{"formula": "tetragonal CsCd4P3", "sg": "P4/mmm", "xc": "r²SCAN+rVV10", "bulk over shear modulus": 1.80, "longitudinal sound speed [km/s]": 3.39, "transverse sound speed [km/s]": 1.92, "mean sound speed [km/s]": 2.13, "Debye temperature [K]": 215, "minimum lattice thermal conductivity [W/(m K)]": 0.46}
{"formula": "monoclinic Y5ScS6", "sg": "C2/m", "xc": "r2SCAN meta-GGA", "remark": "metallic, and in good metals electrons carry most of the heat", "bulk over shear modulus": 2.04, "longitudinal sound speed [km/s]": 6.00, "transverse sound speed [km/s]": 3.27, "mean sound speed [km/s]": 3.65, "Debye temperature [K]": 396, "minimum lattice thermal conductivity [W/(m K)]": 0.93}
{"formula": "γ-CaP2O6", "xc": "r2SCAN meta-GGA", "bulk over shear modulus": 1.93, "longitudinal sound speed [km/s]": 6.31, "transverse sound speed [km/s]": 3.49, "mean sound speed [km/s]": 3.89, "Debye temperature [K]": 491, "minimum lattice thermal conductivity [W/(m K)]": 1.3}
{"formula": "orthorhombic K2O2", "sg": "Cmce", "xc": "r2SCAN meta-GGA", "bulk over shear modulus": 2.27, "longitudinal sound speed [km/s]": 4.93, "transverse sound speed [km/s]": 2.60, "mean sound speed [km/s]": 2.91, "Debye temperature [K]": 325, "minimum lattice thermal conductivity [W/(m K)]": 0.80}
{"formula": "Cr3Ir5", "sg": "Amm2", "xc": "r2SCAN meta-GGA", "remark": "metallic, and in good metals electrons carry most of the heat", "bulk over shear modulus": 1.62, "longitudinal sound speed [km/s]": 5.30, "transverse sound speed [km/s]": 3.09, "mean sound speed [km/s]": 3.42, "Debye temperature [K]": 426, "minimum lattice thermal conductivity [W/(m K)]": 1.1}
{"formula": "monoclinic YAg2BiS4", "sg": "P2/m", "xc": "r2SCAN meta-GGA", "bulk over shear modulus": 3.91, "longitudinal sound speed [km/s]": 3.87, "transverse sound speed [km/s]": 1.69, "mean sound speed [km/s]": 1.91, "Debye temperature [K]": 203, "minimum lattice thermal conductivity [W/(m K)]": 0.52}
{"formula": "CoIn2Se4", "sg": "I-42m", "xc": "r²SCAN+rVV10", "bulk over shear modulus": 1.96, "longitudinal sound speed [km/s]": 3.44, "transverse sound speed [km/s]": 1.89, "mean sound speed [km/s]": 2.11, "Debye temperature [K]": 210, "minimum lattice thermal conductivity [W/(m K)]": 0.45}
{"formula": "hexagonal Rb5Hg3F12", "sg": "P-62m", "xc": "r2SCAN meta-GGA", "remark": "metallic, and in good metals electrons carry most of the heat", "bulk over shear modulus": 2.81, "longitudinal sound speed [km/s]": 3.02, "transverse sound speed [km/s]": 1.48, "mean sound speed [km/s]": 1.67, "Debye temperature [K]": 184, "minimum lattice thermal conductivity [W/(m K)]": 0.46}
{"formula": "orthorhombic Sr4FePtO8", "sg": "Cmmm", "xc": "r²SCAN+U", "bulk over shear modulus": 1.85, "longitudinal sound speed [km/s]": 5.67, "transverse sound speed [km/s]": 3.17, "mean sound speed [km/s]": 3.53, "Debye temperature [K]": 439, "minimum lattice thermal conductivity [W/(m K)]": 1.2}
{"formula": "CaZnBi2", "sg": "I4/mmm", "xc": "r²SCAN+rVV10", "remark": "metallic, and in good metals electrons carry most of the heat", "bulk over shear modulus": 2.10, "longitudinal sound speed [km/s]": 2.92, "transverse sound speed [km/s]": 1.58, "mean sound speed [km/s]": 1.76, "Debye temperature [K]": 175, "minimum lattice thermal conductivity [W/(m K)]": 0.37}
{"formula": "tetragonal CaLa2CoSn", "sg": "P4/mmm", "xc": "r2SCAN meta-GGA", "remark": "metallic, and in good metals electrons carry most of the heat", "bulk over shear modulus": 1.67, "longitudinal sound speed [km/s]": 3.89, "transverse sound speed [km/s]": 2.25, "mean sound speed [km/s]": 2.50, "Debye temperature [K]": 243, "minimum lattice thermal conductivity [W/(m K)]": 0.50}
{"formula": "monoclinic Ge2SiAs3", "sg": "C2/m", "xc": "r²SCAN+rVV10", "bulk over shear modulus": 1.40, "longitudinal sound speed [km/s]": 3.72, "transverse sound speed [km/s]": 2.25, "mean sound speed [km/s]": 2.49, "Debye temperature [K]": 259, "minimum lattice thermal conductivity [W/(m K)]": 0.56}